Simulation summary

indium arsenide (InAs), thin film exposing the (001) face, about 14 Å thick
functional: LDA
work function: 4.70 eV